DFT results

Task: estimate the rev-vdW-DF2 result for the band of the symmetric Hf-O stretch of OH bonded to two Hf (mixed with the bend of OH bonded to two Hf; Hf-O stretch of OH bonded to two Hf; 2 modes per cell) at the reacting site after the step O-H* + HfBr4 → O-HfBr3* + HBr on hydroxylated monoclinic HfO2(-111) with terminal and bridging OH densities of 2.3 and 2.3 nm⁻² respectively (A_cell = 1.3 nm²) (remark: not checked against measurements; the product may have lower forms; less sure, as it couples to atoms that were held).
Answer: IR intensity per cell with the field normal to the surface 11 km/mol

Q: What does PBEsol give for the band of the rock of CH3 bonded to C (mixed with the rock of CH2 bonded to C and N; the lower in wavenumber of 2 such; 2 modes per cell) at the reacting site after the step N-H* + Hf(NEtMe)4 → N-Hf(NEtMe)3* + HNEtMe on β-Si3N4(0001) with 6.0 NH2 and 6.0 NH per nm² (1.5 nm² cell) (remark: not checked against measurements; the product may have lower forms)?
A: The IR intensity per cell with the field normal to the surface is 1.5 km/mol.

Q: What does rev-vdW-DF2 give for the band of the Si-O stretch of OH bonded to Si (mixed with the motion of the slab's own bonds; bend of OH bonded to Si; the higher in wavenumber of 2 such; 8 modes per cell) at the reacting site before the step O-MoOCl3* + H → O-MoOCl2* + HCl (earlier: MoOCl4 binds at O-H and loses Cl as HCl) on α-cristobalite SiO2(101) with 4.9 single silanols per nm² (1.6 nm² cell) (remark: not checked against measurements)?
A: The IR intensity per cell with the field normal to the surface is 750 km/mol.

Task: estimate the r²SCAN+rVV10 result for the band of the antisymmetric C-H stretch of CH3 bonded to C (mixed with the symmetric C-H stretch of CH2 bonded to C and Rh; the 2nd highest in wavenumber of 3 such; one mode per cell) at the reacting site after the step ZnEt2 → ZnEt* + Et* on bare Rh(111) surface (A_cell = 1.0 nm²) (remark: not checked against measurements; the product may have lower forms).
Answer: IR intensity per cell with the field normal to the surface 9.1 km/mol

Task: estimate the PBEsol result for the band of the bend of CH bonded to two C and Ir (mixed with the C-C stretch of CH bonded to two C and Ir; the highest in wavenumber of 6 such; one mode per cell) at the reacting site after the step RuCp2 → Ru(C5H5)* + C5H5* on Ir(111), with a quarter layer of O in fcc hollows (2×2) (1.0 nm² cell) (remark: not checked against measurements; the product may have lower forms).
Answer: IR intensity per cell with the field normal to the surface 0.1 km/mol

Q: What does rev-vdW-DF2 give for the band of the symmetric C-H stretch of CH3 bonded to three Mo (one mode per cell) at the reacting site after the step AlMe3 → AlMe2* + Me* on bare Mo(110) (1.1 nm² cell) (remark: not checked against measurements; the product may have lower forms)?
A: The IR intensity per cell with the field normal to the surface is 0.4 km/mol.

Task: estimate the PBEsol result for the band of the Si-O stretch of O bonded to Ga and Si (one mode per cell) at the reacting site before the step O-H* + O-Si(SiCl3)Cl2* → (O)2Si(SiCl3)Cl* + HCl (earlier: Si2Cl6 binds at O-H and loses Cl as HCl; SiCl3 = trichlorosilyl) on a-InGaZnO4 with 6.9 surface OH sites per nm² (A_cell = 1.2 nm²) (remark: not checked against measurements; one small patch, and a learned potential made the glass).
Answer: IR intensity per cell with the field normal to the surface 71 km/mol

Task: estimate the r²SCAN+rVV10 result for the band of the Hf-Cl stretch of Cl bonded to Hf (one mode per cell) at the reacting site after the step O-H* + HfCl4 → O-HfCl3* + HCl on a-Al2O3 with 7.2 surface OH sites per nm² (A_cell = 1.1 nm²) (remark: not checked against measurements; one small patch, and a learned potential made the glass; other bonds also changed, which the equation doesn't show; the product may have lower forms; less sure, as it couples to atoms that were held).
Answer: IR intensity per cell with the field normal to the surface 46 km/mol

Task: estimate the r²SCAN+rVV10 result for the band of the symmetric C-H stretch of CH3 bonded to C (2 modes per cell) at the reacting site after the step Cu(acac)2 → Cu(acac)* + acac* on bare Ru(0001) (1.0 nm² cell) (remark: not checked against measurements; the product may have lower forms).
Answer: IR intensity per cell with the field normal to the surface 2.3 km/mol

Q: What does PBEsol give for the band of the Si-H stretch of SiH bonded to Ge and two Si (one mode per cell) at the reacting site before the step Br* + H* → HBr(g) (at two bonded surface atoms (Ge-Br and Ge-H)) on Si(110) with adsorbed H covering the rest of the surface (A_cell = 1.3 nm²) (remark: not checked against measurements; rough, from few k-points)?
A: The sum of the two in-plane components of the infrared intensity per cell is 57 km/mol.

Q: What does PBEsol give for the band of the rock of CH3 bonded to N (the 2nd highest in wavenumber of 4 such; one mode per cell) at the reacting site after the step SiMe3(NMe2) → SiMe3* + NMe2* on bare Al(111) surface (A_cell = 1.1 nm²) (remark: not checked against measurements; the product may have lower forms)?
A: The IR intensity per cell with the field normal to the surface is 0.7 km/mol.

Task: estimate the r²SCAN+rVV10 result for the band of the symmetric Co-O stretch of O bonded to two Co and Mo (one mode per cell) at the reacting site after the step MoO2Cl2 → MoO2Cl* + Cl* on bare Co(0001) surface (A_cell = 0.8 nm²) (remark: not checked against measurements; the product may have lower forms).
Answer: IR intensity per cell with the field normal to the surface 1.4 km/mol

Task: estimate the PBEsol result for the band of the antisymmetric N-C stretch of CH3 bonded to N (mixed with the rock of CH3 bonded to N; the 3rd highest in wavenumber of 3 such; 2 modes per cell) at the reacting site after the step Hf(NMe2)4 → Hf(NMe2)3* + NMe2* on clean AlN(10-10) (A_cell = 0.9 nm²) (remark: not checked against measurements; the product may have lower forms).
Answer: IR intensity per cell with the field normal to the surface 0.2 km/mol